Calculations on triclinic C16H4I4N4 (P-1) with rVV10 (remark: without LO-TO splitting) yield a highest zone-center phonon of 3095 cm⁻¹.